Q: What does HISS give for O vacancy near the amorphous Al2O3/amorphous InGa3Zn2O8 interface (0.4 Å into the amorphous Al2O3 from interface 2, at a site bonded to 2 Al + 1 Ga + 1 In, Fermi level at the VBM of amorphous InGa3Zn2O8, against O2 molecules) (remark: one site in one model; includes a wider rearrangement of the stack; not converged with the cell's size; a lower structure may be missing; not checked against measurements)?
A: The formation energy (q = +2) is -3.11 eV.

Q: What does r2SCAN+rVV10//rev-vdW-DF2 give for SiH2OC(CF3)(CHC(CF3)(O)) adsorbed on Ru(0001) (remark: the same calculation in rev-vdW-DF2 missed its lab check)?
A: The E_f vs. H2O(g), CH4(g), SiH4(g), HF(g) and H2(g) is 5.62 eV.

Q: What does HSE06 hybrid DFT give for an O vacancy near the interface of HfO2/SiO2 on Si(001) (0.1 Å into the amorphous SiO2 from interface 2, the first interface of SiO2 with HfO2, at a site bonded to 2 Hf + 1 Si, Fermi level at the VBM of Si, against O2 molecules) (remark: one site in one model; not checked against measurements)?
A: The formation energy (q = 0) is 5.53 eV.

Q: What does HISS give for oxygen interstitial defect in amorphous In-Ga-Zn oxide of metal composition In:Ga:Zn = 1:3:6 (at a site where it rests at charge 0 as a peroxide ion, with O bonded to Ga at 1.92 Å, Zn at 2.02 Å, and O bonded to Zn at 2.05 Å, Zn at 2.06 Å, In at 2.65 Å, Fermi level at the conduction band minimum, against ½O2) (remark: a learned potential made the glass; not checked against measurements, and a related check on crystals missed; one site in one model)?
A: The defect formation energy, q = 0 is 1.15 eV and the defect formation energy, q = -2 is -2.12 eV.